Simulation summary

Cl substituting for O next to F at an interstitial site in m-ZrO2 was studied in PBE0, where its (2+/0) thermodynamic transition level above the valence band edge equals 1.84 eV and its acceptor ionization energy (0/-) equals 5.38 eV.
Within DFT (r2SCAN), the FeB-type LaCu(101) surface (La termination above La and Cu) is found to have a surface formation energy of 0.9 J/m².
Within DFT (r2SCAN), the beta-AgCuPO4(102) surface (AgO termination above half a plane of O, half a plane of O, P, Cu, PO and 2 O) is found to have a μ_loc (topmost Cu atoms) of 0.59 Bohr magnetons.
Within PBE0, La on Zr's site next to Sc on Hf's site in HfZrO4 in Pc (an ordered alloy) (remark: the host may rearrange around La_Zr–Sc_Hf(+1); the host may rearrange around La_Zr(+1)) is found to have a binding energy Eb ((La_Zr-Sc_Hf)^{+} formed from La_Zr^{+} + Sc_Hf^{0}, energy cost of separating the pair) of 1.14 eV.
Within r2SCAN with HSE06 band edges, Li substituting for Cd in stannite-type Cu2CdSnSe4 (in the growth limit that most favours this defect) is found to have a defect formation enthalpy with the Fermi energy at midgap of 0.34 eV.
Within hybrid DFT (HSE06), the Mg6Se5S(111) surface in C2/m (Mg2Se2 termination above Mg2SeS, from the bulk band edges) is found to have an electron affinity (EA) of 2.9 eV.
the Rb4P21I(001) surface in Cmcm (half a plane of Rb termination above 2 P) was studied in r2SCAN+rVV10, where its surface formation energy equals 0.5 J/m².
C substituting for P in Zn2Si2AsP3 in C2 (2b site (0, 0.74, 0.5)) was studied in hybrid DFT (HSE06), where its acceptor ionization energy (0/-) equals 0.04 eV and its (0/-) thermodynamic transition level below the conduction band edge equals 1.86 eV.
The (100) surface of Sr3Zn3In in Cmcm (ending in Sr3Zn3In over Sr3Zn3In) was studied in DFT (r2SCAN), where its vertical relaxation of surface zinc (negative towards the centre of the slab) equals -0.16 angstrom and its vertical relaxation of surface indium (negative towards the centre of the slab) equals -0.09 angstrom.
Within r2SCAN+rVV10 with HSE06 band edges, the Te self-interstitial in Al2SiTe in I-42d (in the growth limit that most favours this defect) is found to have a defect formation enthalpy with the Fermi energy at midgap of 3.11 eV.
the double perovskite Ba2NiOsO6(111) surface (half a plane of Ni termination above BaO3) was studied in DFT (r2SCAN), where its electron work function equals 3.4 eV.
The N self-interstitial in Ca6GaN5 in P6_3/mcm was studied in r2SCAN with HSE06 band edges (remark: further charges may be stable), where its zero-phonon line (ZPL) for electron capture at q = +2 equals 1.25 eV, its reorganization energy for electron capture by the q = +2 defect equals 0.48 eV, its average phonon energy for electron capture in charge state +2 equals 122 meV, its classical barrier for nonradiative electron capture in the +2 charge state equals 0.30 eV, its PL peak position for radiative electron capture by the +2 charge state equals 0.77 eV and its full width at half maximum of the emission band at 300 K for electron capture at charge +2 equals 0.58 eV.
Within DFT (r2SCAN), In diffusing interstitially in Ge (charge state +1) is found to have a 3D migration barrier of 1.23 eV.
A substitutionally disordered alloy of Ge0.5Ir0.5O2 in P4_2/mnm was studied in DFT (r2SCAN) (remark: Its Ir was calculated without spin, though such an ion may have a moment. In our three tests the state with spin was the lower, so these values may be a wrong state's), where its average germanium–oxygen nearest-neighbour (NN) separation equals 1.91 angstrom and its average iridium–oxygen nearest-neighbour (NN) separation equals 1.97 angstrom.
Al substituting for Mg in orthorhombic MgGeN2 in Pna2_1 was studied in r2SCAN with HSE06 band edges, where its (+/0) thermodynamic transition level above the valence band edge equals 4.09 eV and its donor ionization energy (+/0) equals 0.05 eV.
Within r2SCAN with HSE06 band edges, N on S's site in rock-salt CdS in Fm-3m is found to have a full width at half maximum of the emission band at 300 K for hole capture at charge -1 of 0.31 eV.
Nb3ReSe8 in Cm was studied in r2SCAN+rVV10, where its hull distance equals 4 meV atom⁻¹, its atomization energy per atom equals 5.05 eV/atom, its density equals 7.01 g/cc and its heat of formation with spin-orbit effects included equals -0.879 eV/atom.
the CuGeO3(10-11) surface in R-3 (Cu termination above 2 O) was studied in DFT (r2SCAN), where its vertical relaxation of surface copper (negative towards the centre of the slab) equals -0.69 angstrom.
Within hybrid DFT (HSE06), P vacancy in Sr2ZnP2 in Ibam (remark: further charges may be stable) is found to have a (2+/+) thermodynamic transition level above the valence band edge of 0.26 eV and a (2+/+) thermodynamic transition level below the conduction band edge of 1.14 eV.
Within DFT (r2SCAN), the SrAg2InGe(103) surface in Imm2 (half a plane of In termination above 2 Ag) is found to have an electron work function of 3.8 eV.
Pt diffusing interstitially in BaPt5 in P6/mmm (path: the easiest that leads in all three directions) was studied in r2SCAN on a learned potential's paths, where its Em (3D) equals 2.66 eV.
Na substituting for Ca in perovskite CsCaF3 was studied in r2SCAN with HSE06 band edges (remark: further charges may be stable), where its zero-phonon line (ZPL) for electron capture at q = 0 equals 6.75 eV, its reorganization energy for electron capture by the q = 0 defect equals 2.84 eV, its average phonon energy for electron capture in charge state 0 equals 43 meV, its lower bound on the electron–phonon coupling strength (Huang–Rhys S) for electron capture at defect charge 0 equals 66.1, its classical barrier for nonradiative electron capture in the 0 charge state equals 1.35 eV and its PL peak position for radiative electron capture by the 0 charge state equals 3.91 eV.
the Hf2GaSb3(001) surface in P-4m2 (Sb termination above Hf) was studied in DFT (r2SCAN), where its vertical relaxation of surface antimony (negative towards the centre of the slab) equals -0.12 angstrom.
Within DFT (r2SCAN), the (011) surface of β-Al2TiO5 in Cmcm (ending in O over TiO, from the bulk band edges) is found to have an electron affinity (EA) of 3.6 eV.
A self-trapped electron polaron in 1T-SnS2 was studied in r2SCAN+rVV10 (remark: no self-trapped carrier was found), where its self-trapping energy EST equals 0.00 eV.
Within DFT (r2SCAN), Ba12V4O19 in C2/m is found to have a distance between the nearest vanadium and oxygen atoms of 1.81 angstrom and a distance between the nearest barium and oxygen atoms of 2.57 angstrom.
Within r2SCAN+U, the (10-1) surface of Ca2ScMoO6 in P21/c (ending in O over O and O, from the bulk band edges) is found to have an electron affinity (EA) of 3.5 eV.
Within r2SCAN+rVV10 with HSE06 band edges, N substituting for Te in AgInTeSe in Cc (in the growth limit that most favours this defect) is found to have a defect formation enthalpy with the Fermi energy at midgap of 3.38 eV.
Within r2SCAN with HSE06 band edges, Zr substituting for Dy in Dy3CuGeSe7 in P6_3 (in the growth limit that most favours this defect) (remark: further charges may be stable) is found to have a defect formation enthalpy with the Fermi energy at midgap of 0.82 eV.
Within r2SCAN with HSE06 band edges, interstitial Li in ZnO in F-43m is found to have a (+/0) thermodynamic transition level above the valence band edge of 2.37 eV and a donor ionization energy (+/0) of 0.03 eV. When ZnO (P63mc) is measured, the defect level below the conduction band is 0.05 eV (for Li, donor, interstitial).
The (021) surface of Mn5Ge2 in Ibam (ending in Mn over Mn and MnGe2) was studied in DFT (r2SCAN), where its electron work function equals 4.4 eV.
Ti on Sr's site in SrTiO3 in P4mm was studied in hybrid DFT (HSE06) (remark: further charges may be stable; By its imaginary polar vibration the perfect crystal would distort at 0 K, and these numbers are for the undistorted form), where its (2+/+) thermodynamic transition level above the valence band edge equals 2.49 eV and its (2+/+) thermodynamic transition level below the conduction band edge equals 0.87 eV.